Computed values

intermediate 1 in the scission of the Ge-Sn bond of GeSn (cluster model GeH₂(OH)-SnH₃) by HF in an aqueous medium (3 further explicit waters, etchant at 1 mol/L, associative path; at this point: adduct) was studied in ωB97M-V/SMD//B3LYP-D4, where its Ge–Sn(leaving group) Wiberg bond index equals 0.94, its q_IAO(central Ge) equals 0.60 e, its IAO charge on the leaving Sn equals 0.56 e and its Ge-F Wiberg bond order (new bond) equals 0.46.

Within ωB97M-V/SMD//B3LYP-D4, the first intermediate (INT1) of the GeH₂(OH)-SnH₃ + HF₂⁻ reaction in water (Ge–Sn bond cleavage, cluster model of GeSn) (3 further explicit waters, etchant at 1 mol/L, direct path with no adduct; at this point: with the bond broken and a new group on the center) is found to have a Ge–Sn(leaving group) Wiberg bond index of 0.03, a q_IAO(central Ge) of 1.24 e, an IAO charge on the leaving Sn of -0.20 e and a Ge-F Wiberg bond order (new bond) of 0.59.

Within ωB97M-V/SMD//B3LYP-D4, the Ge-Sn scission intermediate (GeSn model cluster: GeH₃-SnH₃, etchant: HF, solvent: water) (3 further explicit waters, etchant at 1 mol/L, direct path with no adduct; at this point: with the bond broken and a new group on the center) is found to have a Ge–Sn(leaving group) Wiberg bond index of 0.14, a q_IAO(central Ge) of 0.69 e, an IAO charge on the leaving Sn of 0.11 e and a Ge-F Wiberg bond order (new bond) of 0.33.

Within ωB97M-V/SMD//B3LYP-D4, the first saddle point on the reaction path for Ge–Sn bond rupture by HF in water-solvated GeH₂(OH)-SnH₃ (cluster model for GeSn) (3 further explicit waters, etchant at 1 mol/L, associative path; at this point: Ge-F forms and 4 H transfers) is found to have a Ge–Sn(leaving group) Wiberg bond index of 0.94, a q_IAO(central Ge) of 0.61 e, an IAO charge on the leaving Sn of 0.52 e and a Wiberg bond index (WBI) for the incipient Ge–F bond of 0.26.

the first intermediate (INT1) of the GeF₃-SnH₃ + OH⁻ reaction in water (Ge–Sn bond cleavage, cluster model of GeSn) (3 further explicit waters, etchant at 1 mol/L, associative path; at this point: adduct) was studied in ωB97M-V/SMD//B3LYP-D4, where its Ge–Sn(leaving group) Wiberg bond index equals 0.87, its q_IAO(central Ge) equals 1.36 e, its IAO charge on the leaving Sn equals 0.54 e and its Ge-O Wiberg bond order (new bond) equals 0.71.

the first transition state in the aqueous cleavage of the Ge-Sn bond of GeF3-SnH3 (a cluster model of GeSn) by water (3 further explicit waters, in pure water, associative path; at this point: 2 Ge-O bonds form) was studied in ωB97M-V/SMD//B3LYP-D4, where its Ge–Sn(leaving group) Wiberg bond index equals 0.85, its q_IAO(central Ge) equals 1.33 e and its IAO charge on the leaving Sn equals 0.62 e.

Within ωB97M-V/SMD//B3LYP-D4, the first transition state (TS1) for HF₂⁻ attack on Ge(OH)₃-SnH₃ (a cluster representing GeSn) leading to Ge–Sn bond rupture in water (3 further explicit waters, etchant at 1 mol/L, associative path; at this point: Ge-F forms) is found to have a Ge–Sn(leaving group) Wiberg bond index of 0.87, a q_IAO(central Ge) of 1.26 e, an IAO charge on the leaving Sn of 0.56 e and a Wiberg bond index (WBI) for the incipient Ge–F bond of 0.14.

Within ωB97M-V/SMD//B3LYP-D4, the first transition state in the aqueous cleavage of the Ge-Sn bond of GeH2(OH)-SnH3 (a cluster model of GeSn) by F⁻ (3 further explicit waters, etchant at 1 mol/L, direct path with no adduct; at this point: Ge-F forms and Ge-Sn breaks) is found to have a Ge–Sn(leaving group) Wiberg bond index of 0.49, a q_IAO(central Ge) of 1.03 e, an IAO charge on the leaving Sn of 0.03 e and a Wiberg bond index (WBI) for the incipient Ge–F bond of 0.54.

the first transition state (TS1) for OH⁻ attack on GeH₂(OH)-SnH₃ (a cluster representing GeSn) leading to Ge–Sn bond rupture in water (3 further explicit waters, etchant at 1 mol/L, direct path with no adduct; at this point: Ge-O forms, Ge-Sn breaks and H transfer) was studied in ωB97M-V/SMD//B3LYP-D4, where its Ge–Sn(leaving group) Wiberg bond index equals 0.86, its q_IAO(central Ge) equals 0.70 e, its IAO charge on the leaving Sn equals 0.39 e and its Wiberg bond index (WBI) for the incipient Ge–O bond equals 0.18.

Within ωB97M-V/SMD//B3LYP-D4, the transition state in the aqueous oxidation of the Ge-Sn bond of GeH3-SnH3 (a cluster model of GeSn) by H2O2 (3 further explicit waters, etchant at 1 mol/L, one-step oxidation; at this point: Ge-O forms, Sn-O forms, Ge-Sn breaks and O-O breaks) is found to have a Ge–Sn(leaving group) Wiberg bond index of 0.76, a q_IAO(central Ge) of 0.21 e, an IAO charge on the leaving Sn of 0.68 e and a Wiberg bond index (WBI) for the incipient Ge–O bond of 0.21.

the second intermediate in the aqueous cleavage of the Ge-Sn bond of GeF3-SnH3 (a cluster model of GeSn) by F⁻ (3 further explicit waters, etchant at 1 mol/L, associative path; at this point: adduct) was studied in ωB97M-V/SMD//B3LYP-D4, where its Ge–Sn(leaving group) Wiberg bond index equals 0.86, its q_IAO(central Ge) equals 1.41 e, its IAO charge on the leaving Sn equals 0.48 e and its Ge-O Wiberg bond order (new bond) equals 0.29.

the first transition state in the aqueous oxidation of the Ge-Sn bond of Ge(OH)3-SnH3 (a cluster model of GeSn) by H2O2 (3 further explicit waters, etchant at 1 mol/L, multistep oxidation; at this point: Ge-O forms and 3 H transfers) was studied in ωB97M-V/SMD//B3LYP-D4, where its Ge–Sn(leaving group) Wiberg bond index equals 0.86, its q_IAO(central Ge) equals 1.24 e, its IAO charge on the leaving Sn equals 0.52 e and its Wiberg bond index (WBI) for the incipient Ge–O bond equals 0.38.